Compound	Space group	System	Functional	Remark	Bulk modulus B0 [GPa]
AlAg3S4	Pc, monoclinic	-	PET-OMat-S (machine-learned potential)	-	57
NiPtMn2N	P4/mmm, tetragonal	at 10 GPa	DFT (PBEsol)	-	235
Al8Cu3PtRu4	Amm2, orthorhombic	-	PET-OMat-S (machine-learned potential)	-	160
La3In3ZrTe8	R-3m	on the lattice of Y3In3ZrTe8	DFT (PBEsol)	-	34
Ba5As2OSe	P4/mmm, tetragonal	-	MACE-MPA-0 (machine-learned potential)	-	37
Al2TiTa2W3	Pm, monoclinic	-	EAM (force field)	-	204
ordered CdSe0.5Te0.5	P3m1, trigonal	-	HISS	-	48
ordered Sr0.5Ca0.5Co2Al2N4	P1, triclinic	-	SevenNet-0 (machine-learned potential)	-	114
CdCsP3O6	R3, rhombohedral	-	DFT (PBEsol)	-	40
SnAuSc	Pnma, orthorhombic	-	PET-MAD-S 1.6 (machine-learned potential)	-	92
GeSSe	I212121	-	PET-OMAD-S (machine-learned potential)	-	19
Pd2HfLi	Fm-3m, cubic	-	BLYP	-	111
Y2LuHf3Ir6	Immm	-	MACE-MPA-0 (machine-learned potential)	-	167
VTi5C6	C2/m, monoclinic	-	SevenNet-0 (machine-learned potential)	-	286
PbLu3C	Pm-3m, cubic	on the lattice of Lu3SnC	DFT (r2SCAN)	-	100
InB4N5	I-4, tetragonal	-	GFN1-xTB (tight binding)	-	270
ordered Ba0.5Sr0.5SeO4	P-3m1, trigonal	on the lattice of BaSrS2O8	SevenNet-0 (machine-learned potential)	-	70
MoZrTi2Se8	C2/m, monoclinic	-	rVV10	-	35
ordered PbHgSe1.5Te0.5	P3m1, trigonal	-	PET-OMat-S (machine-learned potential)	-	36
Zn3MnSr	Pm-3m, cubic	-	SevenNet-l3i5 (machine-learned potential)	not the ground state	48
CoNiAl2	I4/mmm	-	PET-OMat-S (machine-learned potential)	-	162
Ni7Ga	I4/mmm	-	DFT (r2SCAN)	doubtful	206
LaFeGa5	P4/mmm	-	PET-OMat-S (machine-learned potential)	not the ground state	73
InPd2	C2/m, monoclinic	-	PET-OMat-S (machine-learned potential)	-	127
Sc3Sb2Te	C2/m, monoclinic	C2/m order	MACE-MPA-0 (machine-learned potential)	-	63
CrNi2Ga	P4/mmm	-	MACE-MPA-0 (machine-learned potential)	-	148
NaAgSe	Cmme	-	SevenNet-0 (machine-learned potential)	doubtful: it relaxed to a cell whose proportions differ from the given one's by over 8%	21
CdCu2Sr2O2Se2	I4/mmm, tetragonal	on the lattice of Sr2Cu2ZnO2Se2	DFT (PBEsol)	-	113
KHCl2	R-3m	on the lattice of KHBr2	PET-OMat-S+D3(BJ) (machine-learned potential)	-	5
Pb3ZrPd2	Fmm2, orthorhombic	-	DFT (r2SCAN)	-	87
Ga4BAs4Sb	R3m, rhombohedral	-	MACE-MPA-0 (machine-learned potential)	-	66
TiMgN2	I-42d, tetragonal	-	MACE-MPA-0 (machine-learned potential)	-	145